First-principles data

Cu3Au-type Ni₃Pt, Sc-on-Ni substitution (Sc(Ni)), 1 of 24 replaced by DFT (r2SCAN) (remark: doubtful) → total magnetic moment per cell 20.51 μB
Heusler AlCo₂Nb [No. 225], Sb-on-Nb substitution (Sb(Nb)), 1 of 8 replaced by TM (remark: doubtful: it includes the strain energy of another functional's geometry) → substitution energy 1.1 eV